Computed values

We ran r2SCAN meta-GGA on Cu₂ScInO₄ in P3̄m1 (T/K = 300) and found that its phononic part of the thermal conductivity for heat flow along the crystallographic a axis is 20 W/m-K, its lattice thermal conductivity along the b axis is 20 W/m-K and its lattice part of the thermal conductivity along c is 28 W/m-K.